Simulation summary

Crystal & Space group & Theory & Result \\
\hline
rhombohedral Ra$_2$YbB$_6$O$_{12}$ & R-3, no. 148 & r2SCAN & nearest neighbours (B–O) 1.32 Å; nearest neighbours (Yb–O) 2.37 Å; nearest neighbours (Ra–O) 2.88 Å \\
tetragonal TiRu$_5$Si$_4$ & P4/mmm, no. 123 & r2SCAN & nearest neighbours (Ru–Si) 2.51 Å; nearest neighbours (Ti–Ru) 2.62 Å \\
rhombohedral KMg$_2$Cd$_2$As$_3$ & R-3m, no. 166 & r2SCAN+rVV10 & nearest neighbours (Mg–As) 2.59 Å; nearest neighbours (Cd–As) 2.62 Å; nearest neighbours (K–As) 3.38 Å \\
Cr3C2 & R-3c & r2SCAN & nearest neighbours (Cr–C) 1.97 Å \\
triclinic MgCd$_2$(PO$_4$)$_2$ & P-1, no. 2 & r2SCAN & nearest neighbours (P–O) 1.53 Å; nearest neighbours (Mg–O) 1.98 Å; nearest neighbours (Cd–O) 2.24 Å \\
orthorhombic ScZr$_2$Ru$_2$ & Cmcm, no. 63 & r2SCAN & nearest neighbours (Zr–Ru) 2.67 Å; nearest neighbours (Sc–Ru) 2.78 Å \\
monoclinic InCrS$_3$ & P2$_1$/m, no. 11 & r2SCAN+rVV10 & nearest neighbours (Cr–S) 2.40 Å; nearest neighbours (In–S) 2.44 Å \\
monoclinic RhZn$_4$Ga & C2/c, no. 15 & r2SCAN & nearest neighbours (Zn–Zn) 2.49 Å; nearest neighbours (Rh–Ga) 2.52 Å \\
Cs2NaRuOF5 & I4mm & r2SCAN & nearest neighbours (Ru–O) 1.77 Å; nearest neighbours (Ru–F) 2.02 Å; nearest neighbours (Na–F) 2.36 Å; nearest neighbours (Cs–F) 3.09 Å \\
cubic TiNi$_4$Rh & F-43m, no. 216 & r2SCAN & nearest neighbours (Ni–Ni) 2.31 Å; nearest neighbours (Ni–Rh) 2.72 Å; nearest neighbours (Ti–Ni) 2.73 Å \\
cubic Cu$_3$ZnFe$_4$O$_{12}$ & Im-3, no. 204 & r2SCAN+U & nearest neighbours (Cu–O) 1.84 Å; nearest neighbours (Fe–O) 1.97 Å; nearest neighbours (Zn–O) 2.59 Å \\
tetragonal CrPd$_6$Ga & P4/mmm, no. 123 & r2SCAN & nearest neighbours (Pd–Ga) 2.74 Å; nearest neighbours (Pd–Pd) 2.74 Å; nearest neighbours (Cr–Pd) 2.75 Å \\
monoclinic Ca$_2$ZnF$_6$ & P2$_1$/c, no. 14 & r2SCAN & nearest neighbours (Zn–F) 1.97 Å; nearest neighbours (Ca–F) 2.26 Å \\
hexagonal Ba$_3$LuRuIrO$_9$ & P6$_3$mc, no. 186 & r2SCAN & nearest neighbours (Ru–O) 1.93 Å; nearest neighbours (Ir–O) 1.97 Å; nearest neighbours (Lu–O) 2.14 Å; nearest neighbours (Ba–O) 2.89 Å \\
La5CoAl2 & Pbam & r2SCAN & nearest neighbours (La–Co) 2.55 Å; nearest neighbours (La–Al) 3.20 Å \\
monoclinic Sr$_3$ZnGe$_3$ & C2/m, no. 12 & r2SCAN & nearest neighbours (Ge–Ge) 2.63 Å; nearest neighbours (Zn–Ge) 2.63 Å; nearest neighbours (Sr–Ge) 3.20 Å \\
pyroxene LiGe$_2$VO$_6$ & - & r2SCAN+U & nearest neighbours (Ge–O) 1.71 Å; nearest neighbours (V–O) 1.92 Å; nearest neighbours (Li–O) 2.06 Å \\
rhombohedral Sn$_7$TeBr$_{12}$ & R-3, no. 148 & r2SCAN+rVV10 & nearest neighbours (Sn–Br) 2.84 Å; nearest neighbours (Sn–Te) 3.15 Å \\
Ca7InN4 & Pbam & r2SCAN & nearest neighbours (Ca–N) 2.33 Å; nearest neighbours (In–In) 3.60 Å \\
Li2AlRhO4 & C2/m & r2SCAN & nearest neighbours (Al–O) 1.91 Å; nearest neighbours (Rh–O) 2.05 Å; nearest neighbours (Li–O) 2.10 Å \\
monoclinic PuSn$_2$I$_6$ & C2/m, no. 12 & r2SCAN+rVV10 & nearest neighbours (Sn–I) 3.18 Å; nearest neighbours (Pu–I) 3.20 Å \\
tetragonal BaMgIr & P4/nmm, no. 129 & r2SCAN & nearest neighbours (Mg–Ir) 2.72 Å; nearest neighbours (Ba–Ir) 3.23 Å \\
Li2AgSn & Fm-3m & r2SCAN & nearest neighbours (Li–Ag) 2.81 Å; nearest neighbours (Li–Sn) 2.81 Å \\
monoclinic La$_3$Pd$_2$Ge$_4$ & C2/m, no. 12 & r2SCAN & nearest neighbours (Pd–Ge) 2.47 Å; nearest neighbours (La–Ge) 3.25 Å; nearest neighbours (La–Pd) 3.25 Å \\
hexagonal Ca$_5$CdPb$_3$ & P6$_3$/mcm, no. 193 & r2SCAN & nearest neighbours (Ca–Cd) 3.21 Å; nearest neighbours (Ca–Pb) 3.23 Å \\
monoclinic C$_6$H$_{10}$Cl$_2$Cu$_2$N$_2$O$_2$ & C2/c, no. 15 & r2SCAN+rVV10 & nearest neighbours (N–H) 1.02 Å; nearest neighbours (H–C) 1.09 Å; nearest neighbours (C–O) 1.14 Å; nearest neighbours (Cu–C) 1.77 Å; nearest neighbours (H–Cl) 2.31 Å \\
tetragonal Y$_2$TiIr$_3$Ge$_4$ & P-4m2, no. 115 & r2SCAN & nearest neighbours (Ir–Ge) 2.45 Å; nearest neighbours (Ti–Ge) 2.59 Å; nearest neighbours (Y–Ge) 3.11 Å \\
orthorhombic ScCrCo$_2$Sb$_2$ & Pmn2$_1$, no. 31 & r2SCAN & nearest neighbours (Cr–Co) 2.37 Å; nearest neighbours (Co–Sb) 2.52 Å; nearest neighbours (Sc–Co) 2.63 Å \\
tetragonal RbCo$_2$As$_2$ & I4/mmm, no. 139 & r2SCAN & nearest neighbours (Co–As) 2.29 Å; nearest neighbours (Rb–As) 3.50 Å \\
monoclinic Ba$_6$Co$_7$F$_{26}$ & Cm, no. 8 & r2SCAN+U & nearest neighbours (Co–F) 1.96 Å; nearest neighbours (Ba–F) 2.59 Å \\
orthorhombic Rh$_5$Ir$_6$Zn & Immm, no. 71 & r2SCAN & nearest neighbours (Rh–Ir) 2.68 Å; nearest neighbours (Rh–Rh) 2.69 Å; nearest neighbours (Rh–Zn) 2.70 Å \\
hexagonal PdPtSi & P-62m, no. 189 & r2SCAN & nearest neighbours (Pt–Si) 2.37 Å; nearest neighbours (Pd–Si) 2.52 Å \\